formula & symmetry & system & method & remark & result & lab value \\
\hline
KNaTl2Cl8 & I-4, no. 82 & -2% uniaxial strain along [100] & PBEsol & - & conduction-band effective mass 0.52 m_0 & - \\
Sn3GaN & Cmcm & - & PBEsol & - & density 7.210 g/cm³; mean distance to the closest neighbouring atom 2.525 Å; lattice constant a 3.244 Å; lattice parameter b 12.56 Å; cell parameter along the c axis 9.948 Å; mean distance between the tin site and the 2 closest atoms 2.409 Å & - \\
IrZn7 & Fm-3m, no. 225 & - & SevenNet-l3i5 (machine-learned potential) & - & frequency of the lowest Γ-point optical mode (negative values denote imaginary frequencies) 60.68 cm⁻¹ & - \\
Mn5Ga2Ge & I-4m2 & - & PET-OMat-S (machine-learned potential) & not the ground state & bulk modulus B_0 142 GPa & - \\
BaCuSeF & P4/nmm, no. 129 & on the lattice of SrCuSeF & DD-r2SCANH & - & calculated energy band gap 2.82 eV & BaCuSeF (P4/nmm): band gap = 3.0 eV (298 K, bulk, undoped) \\
LaCo4Si & Cmmm, no. 65 & - & PBEsol & - & density of states N(E) averaged over approximately E_F ± 0.2 eV 1.589 states/eV per atom; spin polarisation in the vicinity of the Fermi level -70.36 %; max. atomic spin moment m_s 0.906 μB & - \\
V2Cu3Ni3 & Pmmm, no. 47 & - & PBEsol & - & density of states N(E) averaged over approximately E_F ± 0.2 eV 1.282 states/eV per atom; spin polarisation in the vicinity of the Fermi level 77.34 %; max. atomic spin moment m_s 1.596 μB & - \\
Ta4Se3S5 & R3m & - & HSE06+D3(BJ) & doubtful: it includes the strain energy of another functional's geometry & ΔH_f -1.09 eV per atom & - \\
Ir12Co2Ni & I4/m, no. 87 & - & PET-OMat-S (machine-learned potential) & - & frequency of the lowest Γ-point optical mode (negative values denote imaginary frequencies) 109.3 cm⁻¹ & - \\
Rb2PbSb2 & Ibam, no. 72 & - & rSCAN & doubtful: it includes the strain energy of another functional's geometry & ΔH_f -0.36 eV per atom & - \\
C4O2Se4 & P21/c, no. 14 & +1.5% biaxial strain in the (010) plane, other dimensions held & EV93 & - & direction-averaged hole mass m_h (harmonic mean) 4.609 m_0 & - \\
Ga3B3As4Bi2 & P3m1, no. 156 & - & PBEsol & - & ΔH_f 0.28 eV per atom & - \\